DFT results

When a Ho_Ta center in M-type HoTaO4 is calculated with r2SCAN with HSE06 band edges (remark: further charges may be stable), the non-4f unpaired-electron count for net charge 0 is 0.00, the non-4f unpaired-electron count for net charge -1 is 1 and the non-4f unpaired-electron count for net charge -2 is 0.00.
We ran r2SCAN with HSE06 band edges on a Pr_Mg center in MgS [F-43m] (remark: further charges may be stable) and found that its non-4f unpaired-electron count for net charge +1 is 0.00 and its non-4f unpaired-electron count for net charge 0 is 1.
We ran r2SCAN with HSE06 band edges on a Nd_Sr center in scheelite-type SrWO4 (remark: further charges may be stable) and found that its non-4f unpaired-electron count for net charge +1 is 0.00 and its non-4f unpaired-electron count for net charge 0 is 1.
When Gd on Ca's site in cotunnite-type CaH2 [Pnma] is calculated with r2SCAN with HSE06 band edges, the non-4f unpaired-electron count for net charge +1 is 0.00 and the non-4f unpaired-electron count for net charge 0 is 1.
When a Tm_Ca center in PbSb2O6-type CaSb2O6 is calculated with r2SCAN with HSE06 band edges (remark: further charges may be stable), the non-4f unpaired-electron count for net charge +1 is 0.00 and the non-4f unpaired-electron count for net charge 0 is 1.
We ran r2SCAN with HSE06 band edges on a Dy_Zr center in ZrO2 [Pca21] and found that its non-4f unpaired-electron count for net charge +1 is 0.00, its non-4f unpaired-electron count for net charge 0 is 1 and its non-4f unpaired-electron count for net charge -1 is 0.00.
We ran r2SCAN+rVV10 with HSE06 band edges on Tm on Ac's site in Cs2Ac2ZrSe6 [C2/m] and found that its non-4f unpaired-electron count for net charge +2 is 0.00, its non-4f unpaired-electron count for net charge +1 is 1 and its non-4f unpaired-electron count for net charge 0 is 0.00.
When Dy on Ge's site in Ge(SO3)2 [P21/c] is calculated with r2SCAN with HSE06 band edges (remark: further charges may be stable), the non-4f unpaired-electron count for net charge +1 is 0.00, the non-4f unpaired-electron count for net charge 0 is 1 and the non-4f unpaired-electron count for net charge -1 is 0.00.
We ran r2SCAN with HSE06 band edges on Dy on Zr's site in Hf3ZrO8 [P-1] and found that its non-4f unpaired-electron count for net charge +1 is 0.00, its non-4f unpaired-electron count for net charge 0 is 1 and its non-4f unpaired-electron count for net charge -1 is 0.00.
When a Mg_Tb center in Tb3ONSe2 [C2/m] (site 4i at 0.19 0 0.68) is calculated with r2SCAN with HSE06 band edges (remark: further charges may be stable), the non-4f unpaired-electron count for net charge 0 is 1 and the non-4f unpaired-electron count for net charge -1 is 0.00.
We ran r2SCAN with HSE06 band edges on a Hf_Dy center in hexagonal Dy2O3 and found that its non-4f unpaired-electron count for net charge +1 is 0.00, its non-4f unpaired-electron count for net charge 0 is 1 and its non-4f unpaired-electron count for net charge -1 is 0.00.
We ran r2SCAN+rVV10 with HSE06 band edges on an Er_i center in PrErH2Cl4 [P-6m2] (remark: further charges may be stable) and found that its non-4f unpaired-electron count for net charge +3 is 0.00, its non-4f unpaired-electron count for net charge +2 is 1 and its non-4f unpaired-electron count for net charge +1 is 0.00.
When Zr on Dy's site in DyAl3Cl12 [P3112] is calculated with r2SCAN+rVV10 with HSE06 band edges, the non-4f unpaired-electron count for net charge +1 is 0.00, the non-4f unpaired-electron count for net charge 0 is 1 and the non-4f unpaired-electron count for net charge -1 is 2.
We ran r2SCAN with HSE06 band edges on a Tb_Sm center in Sm2O2(CN2) [P-3m1] and found that its non-4f unpaired-electron count for net charge 0 is 0.00, its non-4f unpaired-electron count for net charge -1 is 1 and its non-4f unpaired-electron count for net charge -2 is 0.00.
When a Ho_Sc center in ScGa3N4 [Cm] is calculated with r2SCAN with HSE06 band edges, the non-4f unpaired-electron count for net charge +1 is 1 and the non-4f unpaired-electron count for net charge 0 is 0.00.
When a Zr_Dy center in Cs3Tb2DyS6 [C2/m] is calculated with r2SCAN+rVV10 with HSE06 band edges (remark: further charges may be stable), the non-4f unpaired-electron count for net charge +1 is 0.00 and the non-4f unpaired-electron count for net charge 0 is 1.
When Nd vacancy in NdBi2O4I [P4/mmm] is calculated with r2SCAN with HSE06 band edges, the non-4f unpaired-electron count for net charge -2 is 1 and the non-4f unpaired-electron count for net charge -3 is 0.00.
We ran r2SCAN with HSE06 band edges on a Zr_Ho center in HoAl3(BO3)4 [R32] and found that its non-4f unpaired-electron count for net charge +1 is 0.00, its non-4f unpaired-electron count for net charge 0 is 1, its non-4f unpaired-electron count for net charge -1 is 2, its non-4f unpaired-electron count for net charge -2 is 1 and its non-4f unpaired-electron count for net charge -3 is 0.00.
We ran r2SCAN with HSE06 band edges on a Tb_Mg center in sodalite-type Mg4P6N12S and found that its non-4f unpaired-electron count for net charge +1 is 0.00, its non-4f unpaired-electron count for net charge 0 is 1, its non-4f unpaired-electron count for net charge -1 is 0.00 and its non-4f unpaired-electron count for net charge -3 is 0.00.
We ran r2SCAN with HSE06 band edges on U on Tm's site in Tm6UO12 [R-3] (remark: further charges may be stable) and found that its non-4f unpaired-electron count for net charge +3 is 0.00, its non-4f unpaired-electron count for net charge +2 is 1 and its non-4f unpaired-electron count for net charge +1 is 0.00.
When a V_Nd center in Nd(IO3)3 [P21/c] is calculated with r2SCAN with HSE06 band edges (remark: further charges may be stable), the non-4f unpaired-electron count for net charge +3 is 0.00, the non-4f unpaired-electron count for net charge +1 is 2 and the non-4f unpaired-electron count for net charge -3 is 0.00.
When Sm on Cu's site in sulvanite-type Cu3VTe4 [P-43m] is calculated with r2SCAN+rVV10 with HSE06 band edges, the non-4f unpaired-electron count for net charge +2 is 0.00, the non-4f unpaired-electron count for net charge +1 is 1, the non-4f unpaired-electron count for net charge 0 is 2 and the non-4f unpaired-electron count for net charge -1 is 3.
We ran r2SCAN+rVV10 with HSE06 band edges on Pr on Cs's site in CsPrS2 [R-3m] (remark: further charges may be stable) and found that its non-4f unpaired-electron count for net charge +2 is 0.00 and its non-4f unpaired-electron count for net charge +1 is 1.
We ran r2SCAN with HSE06 band edges on interstitial Sm in Li3SmSb2 [P-3m1] (remark: further charges may be stable) and found that its non-4f unpaired-electron count for net charge +2 is 1.